Simulation summary

- high-temperature clinoenstatite (MgSiO3) in C2/c: AMSET without the carriers' screening of phonons (r2SCAN's bands fitted to HSE06's, with spin-orbit coupling) mobility of electrons at 600 K by AMSET 18 cm²/(V s), peak power factor with electrons at 600 K by AMSET 1.5 μW/(cm K²), Seebeck coefficient with 10¹⁹ electrons per cm³ at 600 K by AMSET -241 μV/K, peak figure of merit with electrons at 600 K for an assumed lattice 0.08, mobility of electrons at 600 K by AMSET along the second-best axis 18 cm²/(V s), rate at which polar phonons scatter electrons in the pure crystal at 600 K 209.1 per ps
- S3Sb2 in No. 62: AMSET without the carriers' screening of phonons (r2SCAN's bands fitted to HSE06's, with spin-orbit coupling) mobility of electrons at 600 K by AMSET 11 cm²/(V s), peak power factor with electrons at 600 K by AMSET 8.0 μW/(cm K²), Seebeck coefficient with 10¹⁹ electrons per cm³ at 600 K by AMSET -396 μV/K, peak figure of merit with electrons at 600 K for an assumed lattice 0.38, mobility of electrons at 600 K by AMSET along the second-best axis 6 cm²/(V s), rate at which polar phonons scatter electrons in the pure crystal at 600 K 253.2 per ps
- Mg2Ni3O8 in C2/m: AMSET without the carriers' screening of phonons (r2SCAN's bands fitted to HSE06's, with spin-orbit coupling) mobility of electrons at 600 K by AMSET 5 cm²/(V s), Seebeck coefficient with 10¹⁹ electrons per cm³ at 600 K by AMSET -546 μV/K, mobility of electrons at 600 K by AMSET along the second-best axis 5 cm²/(V s), rate at which polar phonons scatter electrons in the pure crystal at 600 K 153.7 per ps, share of polar phonons in the pure crystal's scattering of electrons at 600 K 91 %, conductivity with 10¹⁹ electrons per cm³ at 600 K by AMSET 6 S/cm
- half-Heusler GaLiSi: AMSET without the carriers' screening of phonons (r2SCAN's bands fitted to HSE06's, with spin-orbit coupling) mobility of electrons at 600 K by AMSET 293 cm²/(V s), peak power factor with electrons at 600 K by AMSET 76.6 μW/(cm K²), Seebeck coefficient with 10¹⁹ electrons per cm³ at 600 K by AMSET -368 μV/K, peak figure of merit with electrons at 600 K for an assumed lattice 2.04, mobility of electrons at 600 K by AMSET along the second-best axis 293 cm²/(V s), rate at which polar phonons scatter electrons in the pure crystal at 600 K 12.9 per ps
- ordered In0.125Al0.875As in No. 216: AMSET without the carriers' screening of phonons (r2SCAN's bands fitted to HSE06's, with spin-orbit coupling) mobility of electrons at 600 K by AMSET 101 cm²/(V s), peak power factor with electrons at 600 K by AMSET 29.2 μW/(cm K²), Seebeck coefficient with 10¹⁹ electrons per cm³ at 600 K by AMSET -362 μV/K, peak figure of merit with electrons at 600 K for an assumed lattice 0.97, mobility of electrons at 600 K by AMSET along the second-best axis 101 cm²/(V s), rate at which polar phonons scatter electrons in the pure crystal at 600 K 46.1 per ps
- ordered GaSb0.25As0.75 in No. 215: AMSET without the carriers' screening of phonons (r2SCAN's bands fitted to HSE06's, with spin-orbit coupling) mobility of electrons at 600 K by AMSET 1943 cm²/(V s), Seebeck coefficient with 10¹⁹ electrons per cm³ at 600 K by AMSET -107 μV/K, mobility of electrons at 600 K by AMSET along the second-best axis 1943 cm²/(V s), rate at which polar phonons scatter electrons in the pure crystal at 600 K 9.7 per ps, share of polar phonons in the pure crystal's scattering of electrons at 600 K 91 %, conductivity with 10¹⁹ electrons per cm³ at 600 K by AMSET 1117 S/cm
- GaLiSTe in No. 24: AMSET without the carriers' screening of phonons (r2SCAN's bands fitted to HSE06's, with spin-orbit coupling) mobility of electrons at 600 K by AMSET 31 cm²/(V s), peak power factor with electrons at 600 K by AMSET 7.7 μW/(cm K²), Seebeck coefficient with 10¹⁹ electrons per cm³ at 600 K by AMSET -308 μV/K, peak figure of merit with electrons at 600 K for an assumed lattice 0.33, mobility of electrons at 600 K by AMSET along the second-best axis 29 cm²/(V s), rate at which polar phonons scatter electrons in the pure crystal at 600 K 116.8 per ps
- Li2Se3Sn in No. 9: AMSET without the carriers' screening of phonons (r2SCAN's bands fitted to HSE06's, with spin-orbit coupling) mobility of electrons at 600 K by AMSET 21 cm²/(V s), Seebeck coefficient with 10¹⁹ electrons per cm³ at 600 K by AMSET -256 μV/K, mobility of electrons at 600 K by AMSET along the second-best axis 16 cm²/(V s), rate at which polar phonons scatter electrons in the pure crystal at 600 K 171.3 per ps, share of polar phonons in the pure crystal's scattering of electrons at 600 K 90 %, conductivity with 10¹⁹ electrons per cm³ at 600 K by AMSET 27 S/cm